Compound, Case, Functional, Remark, Result
TiHg, "(101) film, about 14 Å thick", PBEsol, doubtful, work function 4.51 eV
MgZn2P2, "(11-20) film, about 8 Å thick (on the ordered crystal's own axes), with Cd for the outermost Zn", PBEsol, -, electron affinity 4.07 eV